When the reaction Ge-H* + MoCl5 → Ge-MoCl4* + HCl on germanium (100) surface, 2×1 dimer reconstruction, with one hydrogen atom on each dimer atom (1.28 nm² cell, gas at 10 Pa) is calculated with transition-state theory on rev-vdW-DF2//r²SCAN+rVV10 (remark: this method missed its lab check on sticking probabilities), the log10 of the reverse rate constant in s⁻¹ (250 °C) is 9.1 and the log10 of the reaction probability per collision (250 °C) is -1.0. We ran transition-state theory on rev-vdW-DF2//r²SCAN+rVV10 on the reaction O-H* + MoO2Cl2 → O-MoO2Cl* + HCl at a full inhibitor layer of butylphosphonic acid (bound by BuPO3H2 + OH* → PC4H10O3* + H2O; 1.4 per nm²) on a-WO3 with 4.1 OH/nm² (W native oxide model) (1.46 nm² cell, gas at 10 Pa) (remark: not checked against measurements; an unconfirmed saddle; one patch of a glass that a learned potential made; with estimated vibrations) and found that its log10 of the net rate per site in s⁻¹, ignoring competing reactions (250 °C) is -0.1, its log10 of the net rate per site in s⁻¹, ignoring competing reactions (400 °C) is -0.3 and its log10 of the net rate per site in s⁻¹, ignoring competing reactions (550 °C) is -0.3. We ran transition-state theory on ωB97M-V//r²SCAN+rVV10 on the reaction N-H* + Hf(NMe2)4 → N-Hf(NMe2)3* + HNMe2 (Hf(NMe2)4 = tetrakis(dimethylamido)hafnium) at a full inhibitor layer of octylphosphonic acid (bound by OctPO3H2 + NH2* → PC8H18O3* + NH3; 4.3 per nm²), less one molecule per cell, on amorphous Si3N4 with 4.3 NH2 and 4.3 NH per nm² (1.16 nm² cell, gas at 10 Pa) (remark: not checked against measurements; from a constrained structure, not a true saddle; its edge-sharing tetrahedra may be unusually reactive; one patch of a glass that a learned potential made; the final products' energy is unknown; the reference layer relaxed to a lower form; the slab has a lower form; with estimated vibrations) and found that its log10 of the net rate per site in s⁻¹, ignoring competing reactions (150 °C) is -55.5, its log10 of the net rate per site in s⁻¹, ignoring competing reactions (250 °C) is -46.2 and its log10 of the net rate per site in s⁻¹, ignoring competing reactions (350 °C) is -39.8. We ran rev-vdW-DF2//r²SCAN+rVV10 on the reaction MoCl5 → MoCl4* + Cl* at a full inhibitor layer of butanethiol (bound by BuSH → C4H9S* + ½ H2; 7.0 per nm²) on clean Rh(111) (0.99 nm² cell) (remark: not checked against measurements; a structure isn't fully relaxed; a surface atom is drawn up, over an unknown barrier; from a constrained structure, not a true saddle; its electronic state is in doubt; r2SCAN+rVV10's magnetism here may be an artefact; the adsorbed precursor is ionized, so this holds only at about one per cell) and found that its activation barrier (from the adsorbed state) is 4.90 eV.